Computed values

Within a collision-limit estimate on r²SCAN-D4//PBE0-D3(BJ), the gas-phase reaction PH2(SH) → PH2 + SH (remark: not checked against measurements) is found to have a maximum possible log10 k∞ at 200 °C, k∞ in s⁻¹ of -12.3, a maximum possible log10 k∞ at 300 °C, k∞ in s⁻¹ of -7.1 and a maximum possible log10 k∞ at 400 °C, k∞ in s⁻¹ of -3.5.